GGA-PBEsol gives a neutral missing P atom in Ga₃P₂As (No. 119) (cell size N_atoms = 30) (remark: doubtful) a net spin moment of the cell of 0.498 μB and a largest spin moment on one atom of 0.034 μB.
B3LYP predicts that SnMoO₅ (No. 26) has a theoretical band gap of 3.05 eV.
GGA-PBEsol gives a (11-20)-oriented CuPt-ordered InAs₀.₅Sb₀.₅ surface (No. 160) (8.9-Å-thick slab) a surface energy of 0.44 J/m².
LDA gives SnZnTe2 (R3m) (remark: doubtful: it includes the strain energy of another functional's geometry) an energy of formation of -0.11 eV per atom.
PET-MAD-S 1.6 (machine-learned potential) predicts that a neutral H interstitial defect in ordered GeS₀.₂₅Te₀.₇₅ (No. 8) (32-atom simulation cell, with respect to the elemental phases) has a defect formation energy of 0.84 eV.
GGA-PBEsol gives ZrWC₂ (No. 187) (remark: without LO-TO splitting) a top optical phonon of 747 cm⁻¹.
r²SCAN predicts that a (010)-oriented Zn₂CdHg₃Te₆ surface (No. 8) (20.1-Å-thick slab) has a mean distance to the nearest neighbour of 2.708 Å, a distance between the film's outermost nuclei of 18.71 Å and a shortest distance between two atoms of 2.580 Å.
HSE06@PBE gives a neutral missing O atom in AgReO₄ (No. 88) (cell size N_atoms = 24) a theoretical widest gap near the Fermi level of 2.676 eV and a theoretical gap between filled and empty levels of 2.676 eV.
rigid-ion Morse (force field) gives TiSnGe₄Si₂O₁₆ (No. 25) a bulk modulus of 269 GPa.
PBE+D3(BJ) predicts that a two-dimensional (2D) nanosheet of SnSeS (No. 1) (1L) (remark: doubtful) has an electron affinity of 5.21 eV.
SCAN predicts that a neutral Zr-on-Hf antisite (site 3 of 3) in ordered Zr₀.₂₅Hf₀.₇₅O₂ (No. 47) (24-atom simulation cell, with respect to the elemental phases) (remark: doubtful: it includes the strain energy of another functional's geometry) has a defect formation energy of 0.32 eV.
GGA-PBEsol gives a two-dimensional (2D) nanosheet of ordered AlTe₀.₅Se₀.₅ (remark: doubtful) an electron affinity of 3.74 eV.